Task: estimate the result of a mean-field microkinetic model on rev-vdW-DF2 (worse than guessing on published processes) for CoSi2 growth by thermal atomic layer deposition on (110)-oriented, Co/Si-terminated CoSi2 with alternating exposures to Co(N,N'-dimethylacetamidinato)2 (first) and SiH2I2 (second) (doses: 10 Pa for 2 s then 100 Pa for 10 s, with 5 s purges, Me-amd: N,N'-dimethylacetamidinate) (remark: this model missed its lab check; the model has no sink for the precursor's carbon, so any that stays limits growth; some by-products' volatility is assumed; by-products leave only because the model's crowding weakens their binding; self-limited growth, with solid C favoured).
Answer: net growth per cycle (GPC) of Co at 300 °C 1.5 atoms/nm², net growth per cycle (GPC) of Si at 300 °C 3.1 atoms/nm², net growth per cycle (GPC) of Co at 400 °C 1.4 atoms/nm² and net growth per cycle (GPC) of Si at 400 °C 2.7 atoms/nm²

Q: What does a mean-field microkinetic model on r2SCAN+rVV10//rev-vdW-DF2 (worse than guessing on published processes) give for Co(Me-amd)2/Zn(C2H5)2 thermal ALD of Co on Co(0001) (doses: 10 Pa for 2 s then 100 Pa for 10 s, with 5 s purges, Me-amd: N,N'-dimethylacetamidinate) (remark: this model missed its lab check; the model has no sink for the precursor's carbon, so any that stays limits growth; the precursor may be bound too weakly, as this method favours another spin; saturation is unsure, as dense layers rebuild the surface; the cycles deposit an excess of the co-reactant's metal, with solid C favoured; the co-reactant alone keeps depositing its own metal)?
A: The net growth per cycle (GPC) of Co at 100 °C is 0.00 atoms/nm².